Calculated properties

(100) Al<sub>2</sub>InAs<sub>2</sub>Sb surface (space group I-4m2), 10.6 Å film | HSE06 | surface energy 0.6 J/m²